DFT results

| crystal | symmetry | case | theory | remark | result | lab value |
|---|---|---|---|---|---|---|
| La<sub>2</sub>Zn<sub>6</sub>SiGe | No. 38 | - | r²SCAN+SOC | - | formation energy per atom -0.52 eV/atom | - |
| SrGaSi | No. 187 | (11-20)-oriented surface, 16.6 Å slab | PBEsol | - | surface energy σ 0.90 J/m^2 | - |
| Y<sub>3</sub>IrPd<sub>2</sub>Al<sub>3</sub> | No. 157 | neutral yttrium-on-aluminum antisite, pure-element reservoirs, 27-atom supercell | SCAN+rVV10 | doubtful: it includes the strain energy of another functional's geometry | defect formation energy 1.08 eV | - |
| Al<sub>2</sub>O<sub>3</sub> | No. 6 | - | evGW0@r²SCAN | - | calculated maximum bandgap in the neighbourhood of the Fermi energy 7.576 eV; calculated energy gap between occupied and unoccupied states 7.576 eV | Al2O3 (phase not stated): band gap 8.8 eV |
| GaAl<sub>2</sub>PAs<sub>2</sub> | No. 71 | (001)-oriented surface, 5.7 Å slab | r2SCAN | - | mean distance to the closest neighbouring atom 2.518 Å; separation of the film's two opposite outermost atomic planes 3.914 Å; minimum distance between any two atoms 2.425 Å | - |
| ordered ZrSe<sub>1.75</sub>S<sub>0.25</sub> | No. 160 | - | GFN1-xTB (tight binding) | - | calculated E<sub>gap</sub> 0.47 eV | - |
| MgV<sub>2</sub>O<sub>4</sub> | No. 141 | tin on the vanadium site, 1 out of 8 | SCAN+rVV10 | not the ground state | mean density of states in a window of roughly ±0.4 eV centred on E<sub>F</sub> 0.276 states/eV per atom; DOS spin polarization near E<sub>F</sub> 99.98 %; net μ<sub>spin</sub> per cell 15 Bohr magnetons; maximum atom-resolved spin moment 2.100 Bohr magnetons | - |
| Nb<sub>4</sub>Mo<sub>2</sub>SiGe<sub>3</sub> | No. 38 | - | PET-OMat-S (machine-learned potential) | - | bulk elastic modulus 184 GPa | - |